Computed values

Task: estimate the r2SCAN meta-GGA result for Ru at the Σ7 (321)[-111] symmetric tilt grain boundary in fcc Rh (substituting on the most open Rh site, one solute atom per 0.81 nm²) (remark: this method missed its lab check).
Answer: segregation energy from a substitutional site in bulk Rh (negative if bound) 0.09 eV

Q: What does DFT (PBEsol) give for Co at the coincidence interface of Rh(111) with bcc Ta(110) (one solute atom per 0.75 nm², matched at 6:5 surface cells, rotated by 19.5°, Ta strained by -0.4% and -2.4%) (remark: not checked against measurements; an idealized interface, with no sites tried inside the Ta)?
A: The segregation energy from a substitutional site in bulk Rh (negative if bound) (most stable site) is -0.05 eV.